Computed values

reaction Ir(hfac)* + O* → Ir* + CF3C(O)2CHC(CF3)O* on Ir(111), hfac: hexafluoroacetylacetonate
functional: harmonic transition-state theory on RPBE//rev-vdW-DF2
remark: the saddle is only one stage's, and another may be higher; DFT didn't follow the whole path
log10 of the forward rate constant in s⁻¹ at 200 °C, per site at unit coverages: -25.3
log10 of the forward rate constant in s⁻¹ at 300 °C, per site at unit coverages: -19.0
log10 of the forward rate constant in s⁻¹ at 400 °C, per site at unit coverages: -14.6
log10 of the backward rate constant in site⁻¹ s⁻¹ at 300 °C and unit coverages: -2.8

CH3CHC_ads → CH2CHC_ads + H_ads on aluminum-terminated Al3Ta(110)
functional: harmonic transition-state theory on RPBE//rev-vdW-DF2
lg(k_fwd/s⁻¹) at 200 °C: -1.0
lg(k_fwd/s⁻¹) at 300 °C: 1.4
lg(k_fwd/s⁻¹) at 400 °C: 3.2
log10 of the backward rate constant in site⁻¹ s⁻¹ at 300 °C and unit coverages: 7.9

reaction AlH(N(CH3)2)* → Al(N(CH3)2)* + H* on Al-terminated γ-TiAl(110)
functional: harmonic transition-state theory on optB88-vdW//rev-vdW-DF2
remark: the same calculation in rev-vdW-DF2 missed its lab check on barriers; no saddle, as the path falls straight to the products
lg(k_fwd/s⁻¹) at 200 °C: 8.8
lg(k_fwd/s⁻¹) at 300 °C: 9.3
lg(k_fwd/s⁻¹) at 400 °C: 9.7
log10 of the backward rate constant in site⁻¹ s⁻¹ at 300 °C and unit coverages: 9.6

decomposition of B2* to 2 B* on Si-terminated TaSi2(10-12)
functional: harmonic transition-state theory on RPBE//rev-vdW-DF2
remark: the surface itself rearranges; a lower path, on which other bonds change too, may exist
lg(k_fwd/s⁻¹) at 200 °C: 3.0
lg(k_fwd/s⁻¹) at 300 °C: 4.8
lg(k_fwd/s⁻¹) at 400 °C: 6.0
log10 of the backward rate constant in site⁻¹ s⁻¹ at 300 °C and unit coverages: 1.5